Simulation summary

| crystal | case | theory | remark | result |
|---|---|---|---|---|
| the aqueous cleavage of the Si-O bond of SiF3-OSiH3 (a cluster model of SiO2) by H3PO4 with H3O⁺ | 3 further explicit waters, etchant at 1 mol/L, its parts already together, associative path | ωB97M-V/C-PCM//B3LYP-D4 | this method missed its lab check; no saddle was found, so a constrained structure stands in for it | ΔG(separated reactants → Si-O cleavage TS3) at 25 °C 66.4 kJ/mol |
| combined attack of HF and H3O⁺ on a Ge(OH)2F-OGe(OH)3 cluster representing GeO2 with Ge–O bond rupture in aqueous medium | associative route in 1 M pre-associated etchant with 3 extra explicit solvent waters | ωB97M-V/C-PCM//B3LYP-D4 | this method missed its lab check; no saddle was found, so a constrained structure stands in for it | ΔG(separated reactants → Ge-O cleavage TS3) at 25 °C 29.0 kJ/mol |
| the aqueous cleavage of the Ge-O bond of GeF3-OGe(OH)3 (a cluster model of GeO2) by HF | 3 further explicit waters, etchant at 1 mol/L, associative path | ωB97M-V/SMD//B3LYP-D4 | this method missed its lab check; in ωB97M-V/SMD it lies below a neighboring minimum, so is no barrier from that side | ΔG(TS3, H transfer) vs. separated reactants at 25 °C -52.5 kJ/mol; G(TS4) − G(separated reactants) for H transfer at 25 °C -46.0 kJ/mol |
| reaction of SiH(NH2)2-NHSiH3 (H-rich nitride or polysilazane model cluster) with liquid water to break the Si–N bond | in neat water with 3 additional explicit waters, associative route | ωB97M-V/C-PCM//B3LYP-D4 | this method missed its lab check; in ωB97M-V/SMD it lies below a neighboring minimum, so is no barrier from that side | ΔG(TS3, H transfer) vs. separated reactants at 25 °C 27.4 kJ/mol |